WAs2 (space group C2/m), neutral As vacancy (8-fold site), 36-atom cell by AM05 -> density of states within about 0.4 eV of the Fermi energy 0.463 states/eV per atom
VCo2Sn (space group Fm-3m) by DFT-PBE -> density of states within about 0.4 eV of the Fermi energy 0.852 states/eV per atom, max. atomic spin moment m_s 1.049 Bohr magnetons